Within PBEsol+DMFT, the Mg-Ru-In compound Mg6RuIn2 (space group P-62m, #189) is found to have a largest lasting moment of a d shell in the paramagnet of 0.203 μB, a largest instantaneous moment of a d shell of 1.260 μB and a mass enhancement of the quasiparticles of 1.113.